Calculated properties

Within r2SCAN shifted to the HSE06 gap + spin-orbit coupling, Cs2PaOI5 (I4mm) is found to have a refractive index perpendicular to the c axis at 589 nm of 1.98 and a c-axis refractive index at 589 nm of 1.96. Within r2SCAN + spin-orbit coupling, CsRbAsP2 (Fmmm) is found to have a valence-band spin-splitting energy of 0.00 meV, a valence-band linear Rashba/Dresselhaus spin-splitting coefficient of 0.00 eV Å, a conduction band spin-splitting energy of 0.00 meV and a conduction band spin splitting parameter αc of 0.00 eV Å. C15H18O3S2 (Cc) was studied in r2SCAN+rVV10, where its electron effective mass mn* (density of states) equals 15 mₑ, its electron effective density of states (Nc) at 300 K equals 1.5e+21 cm⁻³, its gap to the next-higher conduction band equals 0.00 eV, its hole effective mass equals 5.0 mₑ, its mh* (DOS) equals 12 mₑ and its effective density of states in the valence band at 300 K equals 1.1e+21 cm⁻³. Within DFT (r2SCAN), CsGaSiO4 (P6_3) is found to have a dE_g/dP of 70.7 meV/GPa, a computed hydrostatic deformation potential of the gap (dE_g/dlnV) of -4.91 eV, a computed derivative of the smallest direct gap with respect to ln V of -5.12 eV and a bulk modulus B of 69.4 GPa.